Computed values

crystal  space group  system  functional  remark  result  expt.
tetragonal Mn3FePd4  #123  -  PBEsol  not the ground state  crystallographic density Dx 9.525 g/cc; average nearest-neighbor distance 2.658 angstrom; lattice parameter a 2.835 angstrom; unit cell dimension c 14.01 angstrom; average distance from the Pd site to the atoms in its nearest-neighbour shell 2.768 angstrom  -
tetragonal Ca3Sc2O6  #139  -  HSE06  -  crystallographic density Dx 3.347 g/cc; average nearest-neighbor distance 2.074 angstrom; lattice parameter a 3.994 angstrom; unit cell dimension c 19.05 angstrom; avg. NN distance at the Sc site (5 neighbors) 2.016 angstrom  -
hexagonal Sc4AlC2Pb  #187  -  r²SCAN  -  crystallographic density Dx 4.990 g/cc; average nearest-neighbor distance 2.505 angstrom; lattice parameter a 3.354 angstrom; unit cell dimension c 14.96 angstrom; avg. NN distance at the Al site (12 neighbors) 3.241 angstrom  -
trigonal In2Ga2NSb3  #156  -  r²SCAN  -  crystallographic density Dx 5.654 g/cc; average nearest-neighbor distance 2.518 angstrom; lattice parameter a 4.235 angstrom; unit cell dimension c 14.15 angstrom; avg. NN distance at the N site (4 neighbors) 2.391 angstrom  -
hexagonal Mo4HfSiN2  #187  -  r²SCAN  -  crystallographic density Dx 9.383 g/cc; average nearest-neighbor distance 2.284 angstrom; lattice parameter a 3.087 angstrom; unit cell dimension c 13.26 angstrom; avg. NN distance at the Mo site (3 neighbors) 2.114 angstrom  -
rhombohedral strontium hexafluorotitanate (SrTiF6)  #166  -  PBEsol  -  crystallographic density Dx 4.027 g/cc; average nearest-neighbor distance 1.963 angstrom; lattice parameter a 7.151 angstrom; unit cell dimension c 6.968 angstrom; avg. NN distance at the Ti site (6 neighbors) 1.866 angstrom  -
trigonal CuGaAs2Se6  #163  -  r2SCAN+D3(BJ)  -  crystallographic density Dx 5.394 g/cc; average nearest-neighbor distance 2.390 angstrom; lattice parameter a 6.374 angstrom; unit cell dimension c 13.25 angstrom; avg. NN distance at the As site (4 neighbors) 2.353 angstrom  -
rhombohedral Y6MoO12  #148  -  HSE06  -  crystallographic density Dx 5.364 g/cc; average nearest-neighbor distance 2.083 angstrom; lattice parameter a 9.727 angstrom; unit cell dimension c 9.310 angstrom; avg. NN distance at the Y site (6 neighbors) 2.288 angstrom  -
monoclinic molybdenum tetrachloride (MoCl4)  #12  -  r2SCAN+rVV10  -  crystallographic density Dx 3.478 g/cc; lattice parameter a 11.61 angstrom; unit cell dimension b 6.461 angstrom; unit cell dimension c 8.087 angstrom; angle between the a and c axes of the conventional cell 131.6 deg  MoCl4 (phase not stated): density = 3.2 g/cm³
cubic CoMn7  #225  -  r²SCAN  not the ground state; doubtful  crystallographic density Dx 8.888 g/cc; average nearest-neighbor distance 2.447 angstrom; lattice parameter a 6.920 angstrom; avg. NN distance at the Mn site (12 neighbors) 2.447 angstrom  -
hexagonal Rb4KNaAs2  #187  -  r²SCAN  -  crystallographic density Dx 2.993 g/cc; average nearest-neighbor distance 3.456 angstrom; lattice parameter a 5.678 angstrom; unit cell dimension c 11.00 angstrom; avg. NN distance at the As site (11 neighbors) 3.609 angstrom  -
rhombohedral BaSc2FeO6  #148  -  r²SCAN  -  crystallographic density Dx 4.749 g/cc; average nearest-neighbor distance 2.013 angstrom; lattice parameter a 5.742 angstrom; unit cell dimension c 13.93 angstrom; avg. NN distance at the Ba site (6 neighbors) 2.693 angstrom  -
monoclinic CuAgAl2S3Te  #8  -  HSE06  -  crystallographic density Dx 4.263 g/cc; average nearest-neighbor distance 2.361 angstrom  -
rhombohedral W5Al2CN2  #166  -  r²SCAN  -  crystallographic density Dx 13.66 g/cc; average nearest-neighbor distance 2.285 angstrom; lattice parameter a 2.844 angstrom; unit cell dimension c 52.75 angstrom; average distance from the W site to the atoms in its nearest-neighbour shell 2.181 angstrom  -
Ni2CuS6  C2/m  -  r2SCAN+D3(BJ)  -  crystallographic density Dx 4.315 g/cc; average nearest-neighbor distance 2.140 angstrom; lattice parameter a 8.927 angstrom; unit cell dimension b 3.575 angstrom; unit cell dimension c 9.385 angstrom; angle between the a and c axes of the conventional cell 106.4 deg  -
VCo2Ga  P4/mmm  P4/mmm order with 67% unlike pairs  PBEsol  -  crystallographic density Dx 8.602 g/cc; average nearest-neighbor distance 2.464 angstrom  -
La2Si2O7  C2/m  -  PBEsol  -  crystallographic density Dx 4.628 g/cc; average nearest-neighbor distance 1.775 angstrom; lattice parameter a 7.234 angstrom; unit cell dimension b 9.453 angstrom; unit cell dimension c 4.767 angstrom; angle between the a and c axes of the conventional cell 100.9 deg  La2Si2O7 (monoclinic, P21/c): density = 4.85 g/cm³
trigonal CsKSF6  #149  -  HSE06  -  crystallographic density Dx 2.668 g/cc; average nearest-neighbor distance 2.069 angstrom; lattice parameter a 6.240 angstrom; unit cell dimension c 5.871 angstrom; avg. NN distance at the S site (6 neighbors) 1.846 angstrom  -
hexagonal Cr4AlN3  #194  -  r²SCAN  -  crystallographic density Dx 5.475 g/cc; average nearest-neighbor distance 2.116 angstrom; lattice parameter a 2.922 angstrom; unit cell dimension c 22.73 angstrom; average distance from the Cr site to the atoms in its nearest-neighbour shell 2.065 angstrom  -
orthorhombic Au2Ag6As  #71  -  r²SCAN  -  crystallographic density Dx 11.74 g/cc; average nearest-neighbor distance 2.869 angstrom; lattice parameter a 2.869 angstrom; unit cell dimension b 8.700 angstrom; unit cell dimension c 12.65 angstrom; avg. NN distance at the As site (12 neighbors) 2.929 angstrom  -
orthorhombic Au3AgBi2In2  #69  -  PBEsol  -  crystallographic density Dx 12.85 g/cc; average nearest-neighbor distance 2.957 angstrom; lattice parameter a 8.995 angstrom; unit cell dimension b 9.287 angstrom; unit cell dimension c 16.66 angstrom  -
tetragonal Ba2Mg4AlSn3  #115  -  r²SCAN  -  crystallographic density Dx 4.396 g/cc; average nearest-neighbor distance 3.042 angstrom; lattice parameter a 4.813 angstrom; unit cell dimension c 12.31 angstrom; avg. NN distance at the Al site (4 neighbors) 2.911 angstrom  -
cubic carbon disulfide (CS2)  #205  -0.8% (001) biaxial strain  HSE06+D3  -  crystallographic density Dx 1.382 g/cc; average nearest-neighbor distance 1.542 angstrom; d_min(S–first shell) 1.542 angstrom; maximum distance from S to its first-shell neighbors 1.542 angstrom; strain perpendicular to the (001) plane 1.002 %  unstrained CS2 (phase not stated): density = 1.5539 g/cm³ (157.5 K)
tetragonal SrPtSn3  #107  -  r²SCAN  -  crystallographic density Dx 8.069 g/cc; average nearest-neighbor distance 2.824 angstrom; lattice parameter a 4.846 angstrom; unit cell dimension c 11.20 angstrom; average distance from the Sn site to the atoms in its nearest-neighbour shell 2.900 angstrom  -